GeSn2N4 (Pm) by HSE06@PBE => calculated direct band gap 1.342 eV